First-principles data

Q: What does r²SCAN give for the (110) surface of Heusler AlZrPd2 (top layer AlZrPd2, then AlZrPd2)?
A: The outward shift δz of outer Pd atoms with respect to mid-slab is -0.11 angstrom, the outward shift δz of outer Zr atoms with respect to mid-slab is 0.13 angstrom and the outward shift δz of outer Al atoms with respect to mid-slab is -0.10 angstrom.